Computed values

The recoil ejection of F from the surface of initially clean asymmetric-dimer Ge(100)-p(2×2) with F added to a coverage of 6.3 × 10¹⁴ atoms/cm² (outermost F atom with 1 F-Ge bond to the surface, 5.165 eV recoil along the outward surface normal, 1.28 nm² cell, 0 K, single trajectory) was studied in r2SCAN molecular dynamics, where its ΔE_pot at 7.84 fs equals 1.44 eV, its ΔE_pot at 17.69 fs equals 2.93 eV, its ΔE_pot at 30.83 fs equals 3.74 eV, its ΔE_pot at 47.7 fs equals 4.19 eV and its ΔE_pot at 67.21 fs equals 4.42 eV.

The recoil ejection of O from the surface of clean monoclinic HfO2(-111) surface (single trajectory, O bonded to 4 Hf atoms of the slab and 1.94 Å lower than the highest atom, given 13.7 eV of kinetic energy along the outward normal, 1.31 nm² supercell, T = 0 K) was studied in r2SCAN molecular dynamics, where its ΔE_pot at 41.61 fs equals 9.90 eV, its ΔE_pot at 51.84 fs equals 10.28 eV, its ΔE_pot at 63.24 fs equals 10.86 eV and its ΔE_pot at 75.54 fs equals 10.81 eV.

Within r2SCAN molecular dynamics, the recoil ejection of Al from the surface of bare Al(100) (kick along the outward normal to the Al atom, which has 12 Al-Al bonds to the surface and lies 2.03 Å below the highest atom, 1.27 nm² cell at 0 K, one trajectory after a recoil of 12.36 eV) is found to have a ΔE_pot at 51.96 fs of 4.25 eV, a ΔE_pot at 60.12 fs of 5.02 eV, a ΔE_pot at 70.64 fs of 6.79 eV, a ΔE_pot at 80.14 fs of 7.64 eV, a ΔE_pot at 92.55 fs of 7.04 eV and a ΔE_pot at 106.24 fs of 7.64 eV.

One impact of a neutral 15 eV Ar atom on F- and NH-containing amorphous Si3N4 after atomic rearrangement (polar angle 0°, aim offset 0.1 Å from the middle of the largest open gap between the top atoms, incoming line 0.24 Å from H (1.7 Å below top) and 0.37 Å from N (2.5 Å below top), 0 K substrate, depths below the host's highest atom, negative above it) was studied in r2SCAN molecular dynamics (remark: the total energy wasn't well conserved; one trajectory, not a mean; a learned potential made the glass), where its ΔE_pot at 57.1 fs equals 9.12 eV, its ΔE_pot at 79.5 fs equals 8.34 eV, its ΔE_pot at 117.5 fs equals 7.13 eV, its ΔE_pot at 172.4 fs equals 6.02 eV, its ΔE_pot at 195 fs equals 5.07 eV and its ΔE_pot at 237.7 fs equals 3.83 eV.

Within r2SCAN molecular dynamics, one impact of a neutral 35 eV Ar atom on reconstructed F-terminated amorphous Al2O3 (normal incidence, aimed 0.1 Å from the highest Al atom, on a line passing 0.84 Å from an F 1.3 Å above the top and 0.10 Å from an Al at the top, slab at 0 K, depths below the host's highest atom, negative above it) (remark: one trajectory, not a mean; a learned potential made the glass) is found to have a ΔE_pot at 1 fs of -0.02 eV, a ΔE_pot at 6 fs of 0.12 eV, a ΔE_pot at 11 fs of 1.61 eV, a ΔE_pot at 16.1 fs of 7.54 eV, a ΔE_pot at 18.2 fs of 8.89 eV and a ΔE_pot at 22.9 fs of 4.95 eV.

Within r2SCAN molecular dynamics, one impact of a neutral 25 eV Ar atom on reconstructed variant of OH-bearing amorphous SiO2 (normal incidence, impact parameters 1.06 Å to O (2.2 Å deep) and 1.50 Å to Si (2.4 Å deep), slab at 0 K, depth measured from the topmost host atom, positive inward) (remark: the total energy wasn't well conserved; one trajectory, not a mean; a learned potential made the glass) is found to have a ΔE_pot at 270 fs of 9.87 eV.

The recoil ejection of SiF from the surface of dimerized Si(100) (2×1) carrying 3.4 F atoms/nm² on former OH sites of an adlayer of one OH and one H per dimer, with all OH lined up on one side of the row (T = 0 K, supercell area 1.18 nm², one trajectory following a 8.666 eV outward normal recoil of the whole SiF species, with its Si atom 1.51 Å deeper than the topmost atom and 3 Si–Si bonds to the surface) was studied in r2SCAN molecular dynamics, where its ΔE_pot at 8.8 fs equals 0.97 eV, its ΔE_pot at 19.3 fs equals 3.01 eV, its ΔE_pot at 29.8 fs equals 4.53 eV, its ΔE_pot at 44.8 fs equals 5.39 eV, its ΔE_pot at 61.3 fs equals 5.67 eV and its ΔE_pot at 79.3 fs equals 6.29 eV.

Within r2SCAN molecular dynamics, the recoil ejection of MoBr from the surface of initially bare Mo(110), then modified (added Br: 4.8 per nm²) (kick along the outward normal to the group MoBr as a whole with ligands that it shared with its neighbours, which has 10 Mo-Mo and 2 Br-Mo bonds to the surface and whose Mo lies 2.13 Å below the highest atom, 0.84 nm² cell at 0 K, one trajectory after a recoil of 9.63 eV) is found to have a ΔE_pot at 171.67 fs of 7.60 eV, a ΔE_pot at 231.67 fs of 8.20 eV and a ΔE_pot at 327.67 fs of 8.13 eV.

Within r2SCAN molecular dynamics, one impact of a neutral 25 eV Ne atom on two-dimensional MoS2 monolayer (projectile launched perpendicular to the surface, aimed to miss one top-layer sulfur atom by 1.44 Å and another by 1.89 Å, 0 K target, depths taken from the highest host atom, negative above it) (remark: one trajectory, not a mean) is found to have a ΔE_pot at 212.9 fs of 10.46 eV and a ΔE_pot at 424.9 fs of 8.67 eV.

One impact of a neutral 25 eV Kr atom on Si0.5Ge0.5(100)-(2×1), with one Cl on each dimer atom (incident along the normal, aimed at a point 0.1 Å from the highest Si atom, on a line that passes 0.64 Å from Cl 1.9 Å above the top and 0.10 Å from Si at the top, slab at 0 K, depths below the host's highest atom, negative above it) was studied in r2SCAN molecular dynamics (remark: one trajectory, not a mean), where its ΔE_pot at 378.5 fs equals 11.54 eV and its ΔE_pot at 546.4 fs equals 11.05 eV.

The recoil ejection of Mg from the surface of initially bare MgO(100), then modified (O replaced by 2 F: 2.8 per nm²) (kick along the outward normal to the Mg atom, which has 4 Mg-F bonds to the surface and is outermost, 1.41 nm² cell at 0 K, one trajectory after a recoil of 16.22 eV) was studied in r2SCAN molecular dynamics, where its ΔE_pot at 4.79 fs equals 0.73 eV, its ΔE_pot at 9.8 fs equals 3.01 eV, its ΔE_pot at 14.41 fs equals 5.64 eV, its ΔE_pot at 20.87 fs equals 8.65 eV, its ΔE_pot at 28.7 fs equals 10.52 eV and its ΔE_pot at 36.25 fs equals 11.47 eV.